Q: What does DFT (PBEsol) give for Tl2SnS2 in Fddd?
A: The average volume per atom is 27.8 Å3/atom.

Task: estimate the r2SCAN+rVV10 result for Pm4TlSe3 in I4/mmm, tetragonal.
Answer: K0 73 GPa

Q: What does r2SCAN+rVV10 give for HBO2 in P212121?
A: The shear modulus G is 88 GPa and the Young modulus is 192 GPa.

Q: What does r2SCAN meta-GGA give for LaN in P63/mmc, hexagonal?
A: The ΔEf is -1.48 eV/atom.
Experiment gives LaN (NaCl type, Fm-3m) a formation enthalpy of -72 kcal/mol, or -1.56 eV/atom.

Q: What does r2SCAN meta-GGA give for NiO in Fm-3m, cubic?
A: The magnetic moment per atom is 0.00 μB per atom.

Task: estimate the PBEsol+DMFT at 600 K with a fixed double counting, paramagnetic result for CoLuC in P4/nmm, tetragonal.
Answer: calculated paramagnetic-phase band gap from dynamical mean-field theory 0.0 eV, DMFT mass enhancement 3.73, Sommerfeld coefficient γ per formula unit from DMFT 64.0 mJ/(mol K²), highest DMFT-calculated instantaneous local moment along the quantization axis 1.75 Bohr magnetons and largest long-lived local moment along one axis in paramagnetic DMFT 1.21 Bohr magnetons

Task: estimate the HSE06 hybrid DFT result for Bi4HgAu5Cs5 in C2/m, monoclinic.
Answer: calculated smallest valence-to-conduction band separation at the same k-point 1.38 eV and bandgap calculated with spin–orbit coupling (SOC) 1.03 eV

Task: estimate the HSE06 hybrid DFT result for Mo3BaO10 in P21/c, monoclinic.
Answer: magnetic moment per atom 0.00 μB per atom